CoCl2·H2O [Pna2_1, #33] by r²SCAN+U+rVV10 => mh* (∥ c) 0.51 m₀, hole effective mass along the a axis 36 m₀
Hg2F5 [P-1, #2] by DFT (r2SCAN) => hole effective mass at 4° from [110] 3.5 m₀, hole effective mass at 19° from [1−11] 7.1 m₀
GdInCl6 [C2] by r²SCAN+rVV10 => effective hole mass along a direction tilted 13° from the normal to the a–b plane 1.2 m₀, hole mass 13° off the a-axis 5.7 m₀, hole effective mass along b 15 m₀
LiBaAuSe2 [Cmme] by r²SCAN+rVV10 => hole effective mass along the a axis 0.27 m₀, hole effective mass along b 0.55 m₀, mh* (∥ c) 7.5 m₀
ZnGd2O4 [C2/m, #12] by DFT (r2SCAN) => hole effective mass along the a axis 1.4 m₀, hole effective mass along b 3.1 m₀, effective mass of holes along c* 16 m₀
Ag3Co(NH3)2(CN)6 [C2/c, #15] by r²SCAN+rVV10 => hole effective mass along the a axis 2.2 m₀, effective mass of holes along c* 6.0 m₀, hole effective mass along b 8.3 m₀
AcH2F6 [C2/m] by DFT (r2SCAN) => hole effective mass along b 1.4 m₀, effective mass of holes at 5° to the c-axis 5.8 m₀, effective mass of holes at 5° to the bc-plane normal 12 m₀
UY2Sr3N6 [C2/m, #12] by DFT (r2SCAN) => hole mass 16° off the a-axis 2.9 m₀, hole effective mass along b 4.0 m₀, effective hole mass along a direction tilted 16° from the normal to the a–b plane 4.9 m₀
trititanic acid [C2/m, #12] by r²SCAN+rVV10 => hole effective mass along b 9.9 m₀, hole effective mass at 4° from [10−1] 11 m₀, effective hole mass along a direction tilted 25° from the normal to the a–b plane 12 m₀
CuPbF5 [C2/c, #15] by DFT (r2SCAN) => effective mass of holes at 5° to the bc-plane normal 0.29 m₀, hole effective mass along b 1.8 m₀, effective mass of holes at 5° to the c-axis 2.8 m₀
Li3PuS3 [R-3] by DFT (r2SCAN) => ab-plane hole mass 14 m₀
VPbRbCl6 [P312, #149] by r²SCAN+U+rVV10 => ab-plane hole mass 2.3 m₀, mh* (∥ c) 12 m₀